formula & space group & functional & remark & bulk modulus [GPa] \\
\hline
TaRh2Zn & Pmmm & GGA-PBEsol & - & 228 \\
ZrTi$_3$Co$_4$Si$_4$ & I4mm, no. 107 & SevenNet-0 (machine-learned potential) & doubtful: it relaxed to a cell whose proportions differ from the given one's by over 8% & 143 \\
Al2GaBAs4 & Pmm2 & GGA-PBEsol & - & 81 \\
Y$_3$Ni$_2$Cu & P4/mmm, no. 123 & HSE & - & 79 \\
TaNi & Cmcm, no. 63 & HSE12s & - & 235 \\
RbBC & P6$_3$/mmc, no. 194 & PET-OMAD-S (machine-learned potential) & - & 126 \\
SrMgAg$_2$ & R-3m, no. 166 & MACE-MPA-0 (machine-learned potential) & - & 29 \\
CoRh$_2$Au & I-4m2, no. 119 & HSE & - & 171 \\
Nb$_4$VCrC$_2$N$_4$ & Cm, no. 8 & PET-OMat-S (machine-learned potential) & - & 305 \\
EuLa$_2$Ga$_3$ & P4/mmm, no. 123 & GGA-PBEsol & - & 52 \\
TiTa$_2$Nb$_3$ & P4/mmm, no. 123 & GGA-PBEsol & - & 175 \\
Cs$_2$PdPt$_2$Se$_4$ & Fmmm, no. 69 & GGA-PBEsol & - & 21 \\